Simulation summary

Q: What does DFT (r2SCAN) give for Ir2AlB2 (I4/mmm, #139)?
A: The field gradient Vzz (Ir) is -13.1 ×10²¹ V/m², the field gradient's asymmetry (Ir) is 0.00, the quadrupole coupling size (Ir) is 259 MHz and the highest NQR line (Ir) is 130 MHz.

Task: estimate the DFT (r2SCAN) result for RhPd6Pt12 (R-3, #148).
Answer: field gradient Vzz (Rh) -0.55 ×10²¹ V/m²

Q: What does DFT (r2SCAN) give for La2AgAu4Zn3 (P-4m2)?
A: The field gradient Vzz (Ag) is -0.13 ×10²¹ V/m².

Q: What does DFT (r2SCAN) give for Ir9In5B4 (P-62m)?
A: The field gradient Vzz (B) is -0.18 ×10²¹ V/m², the quadrupole coupling size (B) is 0.179 MHz and the highest NQR line (B) is 0.090 MHz.